Crystal; Symmetry; System; Method; Result; lab value
CrSi2; P6422; -; r2SCAN; "lattice constant a 4.367 Å; lattice constant c 6.315 Å"; a = 4.42 Å (γ hP9)
MnP-type NiSi; Pnma; Ag substituting for Ni, 1 in 16; PBE; "lattice constant a 5.204 Å; lattice constant b 3.405 Å; lattice constant c 5.652 Å; mean distance from the doped site to its 10 nearest neighbours 2.603 Å; change in volume per atom 2.491 %"; -
intermetallic Fe2Ni3; Immm, #71; -; PBE; "lattice constant a 2.512 Å; lattice constant b 3.533 Å; lattice constant c 12.65 Å; density 8.512 g/cm³; mean distance to the nearest neighbour 2.495 Å; mean distance from Ni to its 12 nearest neighbours 2.512 Å"; -
WB4 (tungsten boride); Immm, #71; molybdenum substitutional on tungsten (Mo_W), under +1.5% of biaxial strain in the (001) plane, 1 in 6; PBEsol; "lattice constant a 3.002 Å; lattice constant b 5.026 Å; lattice constant c 5.751 Å; mean distance from the doped site to its 12 nearest neighbours 2.290 Å; change in volume per atom -0.048 %"; -